r²SCAN predicts that A15 Mo3Si (210) (#223) has a surface formation energy of 2.90 J m-2.

r2SCAN+DMFT at 600 K with a fixed double counting, paramagnetic gives Hf4TiN4 (I4/m) (double counting: fixed, bands: r2scan, kelvin: 600) a band gap of the paramagnetic state from DMFT of 0.0 eV, a mass renormalisation factor within DMFT of 1.10, a DMFT Sommerfeld coefficient per mole of formula units of 12.4 mJ/(mol K²) and a largest single-axis instantaneous local moment from dynamical mean-field theory of 1.528 μB.

AFQMC on cohesion (against r2SCAN) predicts that tetragonal ZnAlBS4 (#82) has an AFQMC correction to the cohesive energy of 0.04 eV/atom.

r²SCAN gives rhombohedral Gd3InO6 (#148) a ΔE_f of -3.25 eV/atom.